Calculated properties

[r²SCAN+rVV10] Sc-doped wurtzite AlN with Sc on 16.7% of cation sites, (0001) film at +2% biaxial strain, one quasi-random Al40Sc8N48 cell, lowest unconstrained path found for polarization reversal in 48 formula units: volume per cation site at the transition state = 22.38 Å³, c/a at the transition state = 1.515, calculated band gap (at the transition state) = 3.38 eV
[r²SCAN+rVV10] orthorhombic Pca2_1 ZrO₂:Ce with Ce on 12.5% of cation sites and the dopants put into adjacent cation planes in turn, the planes normal to the polar phase's c axis, stress-free, Zr28Ce4O64 cell, uniform polarization reversal with oxygen crossing the cation planes, through Pbcm: volume per cation site at the transition state = 33.94 Å³, calculated band gap (at the transition state) = 2.38 eV
[r²SCAN+rVV10] polar orthorhombic (Pca21) HfO2 with Gd on 12.5% of the cation sites, Ti on 6.25% of the cation sites and compensating vacancies on 3.12% of the O sites, stress-free, one quasi-random Hf26Gd4Ti2O62 cell, lowest unconstrained path found for polarization reversal in 32 formula units (remark: the polar phase is strongly distorted; 4f levels left out): volume per cation site at the transition state = 34.01 Å³, calculated band gap (at the transition state) = 3.39 eV
[r²SCAN+rVV10] GaN in the flat-layer P6_3/mmc-type hexagonal structure (planarity imposed), with Zn on 8.33% and Nb on 4.17% of cation sites, stress-free, one quasi-random Ga42Zn4Nb2N48 cell: volume/cation = 22.51 Å³, c/a lattice parameter ratio = 1.426